Computed values

Within RPBE, H diffusion along the coincidence interface of Mo(110) with N-terminated wurtzite AlN(000-1) (matched at 6:5 surface cells, rotated by 19.5°, AlN strained by 1.4% and -0.6%) (remark: the same calculation in r2SCAN missed its lab check; an idealized interface) is found to have a hydrogen interstitial migration energy in the [-111] direction of 0.67 eV and a hydrogen interstitial migration energy in the [1-12] direction of 0.67 eV. Within TASK, O_i near the a-ZrO2/a-Al2O3 interface (5.3 Å into the amorphous ZrO2 from interface 1, bonded to 3 Zr at charge +2, bonded to 3 Zr at charge -2) (remark: one site in one model; a metastable level in HSE06; the glass itself may hold the carrier; its depth differs with its charge; the same calculation in HSE06 missed its lab check) is found to have an Et − Ev (+1/0), a-ZrO2 of 0.09 eV. Within RPBE//rev-vdW-DF2, the reaction of adsorbed HCOOH with adsorbed O to give adsorbed HCOO and adsorbed OH on Mo(110) pre-covered with 6.2 O atoms per nm² (1.12 nm² cell) (remark: the layer rearranges into a higher form than its reference, and a lower one may exist) is found to have an activation energy Ea (reference: reactants adsorbed separately) of 0.23 eV. Within DD-r2SCAN, S on O's site next to S on O's site in wurtzite ZnO (P63mc) (in its lowest form at each charge) (remark: the pair may not be bound; not checked against measurements) is found to have an E(0/2+) - E_VBM of 0.91 eV, a pressure coefficient of ε(+2/0) − EV of -14 meV/GPa and a d[EC − ε(+2/0)]/dP of 29 meV/GPa. polar o-ZrO2 with 6.25% of the cations replaced by Sn ((001) film at -2% biaxial strain, one quasi-random Zr30Sn2O64 cell, single domain, axis 1 the long one and 3 along the polarization as counted from fluorite) was studied in r2SCAN (remark: not checked against measurements), where its elastic constant C44 equals 91 GPa, its elastic constant C55 equals 92 GPa and its elastic constant C66 equals 140 GPa. Within r2SCAN+rVV10, the reaction F(g) → F(surface) on F-adsorbed Pd(111) (θ = 11.4 F/nm², initially adsorbate-free surface) (0.79 nm² cell) (remark: this method missed its lab check; a rebuilt layer, which a real surface needn't reach; its electronic state is in doubt; r2SCAN+rVV10's magnetism here may be an artefact) is found to have a mean reaction energy between zero coverage and this coverage of -3.14 eV. Within PBEsol, polar orthorhombic (Pca21) Hf0.5Zr0.5O2 with Lu on 6.25% of the cation sites and compensating vacancies on 1.56% of the O sites ((111) film at +2% biaxial strain, one quasi-random Hf15Zr15Lu2O63 cell, uniform polarization reversal through the tetragonal structure) (remark: the same calculation in r2SCAN+rVV10 missed its lab check; real films switch at far lower fields) is found to have an ideal coercive field from the steepest point of the switching energy profile, forward of 7.4 MV/cm and a homogeneous-switching coercive field from the path's steepest slope, backward of 7.2 MV/cm. An O atom (bonded to 2 In and 1 Ga; 2.80 Å from the defect) at an O vacancy (charge +2; the missing O was bonded to 2 In and 2 Ga; nearest metals Ga at 1.7 Å, Ga at 2.2 Å, In at 2.5 Å, In at 2.9 Å and Ga at 3.1 Å) in indium gallium oxide (amorphous, 1 In per 5 Ga) was studied in HSE06 on r2SCAN geometries (remark: such values missed their lab check; a learned potential made the glass; includes a lasting rearrangement of the glass), where its ¹⁷O C_Q equals 4.78 MHz. Within r2SCAN, N on O's site near the interface of amorphous SiO2 on amorphous InGaZnO4 (1.3 Å into the amorphous InGaZnO4 from interface 1, at a site bonded to 1 Ga + 2 In, Fermi level at the VBM of amorphous InGaZnO4, against N2 molecules and O2 molecules) (remark: one site in one model; includes a wider rearrangement of the stack; an unsure charge correction; not checked against measurements) is found to have a formation energy of the defect with charge q = +4 of 0.72 eV. Within HISS, interstitial tungsten (W_i) in monoclinic hafnium oxide (net spin 1 μB at charge -3 and 0 μB at charge -4) (remark: one charge is never the lowest (negative U); the host also self-traps holes; such values missed their lab check) is found to have an emission linewidth at 0 K for hole capture by the -4 charge state of 0.38 eV. Within LAK on r2SCAN geometries, crystalline InGaZnO4 (R3m) containing 4.9×10²⁰ cm⁻³ of substitutional Zr on 4% of the Zn positions (crystal with Ga and Zn in separate layers, periodic array of neutral dopants, at the undoped r2SCAN lattice, no spin-orbit coupling) (remark: not checked against measurements) is found to have an Ω_cell × rms electron–dopant matrix element Mkk′ for k and k′ 0.50 Å⁻¹ apart at 0.80 eV from the band edge of 56 eV Å³. SiBr3CH3* → SiBr3* + CH3* on HfSi(210) (Si-term., b < c < a) was studied in RPBE//rev-vdW-DF2 (remark: not checked against measurements), where its reaction energy E_rxn, non-interacting separate adsorbates equals -0.32 eV.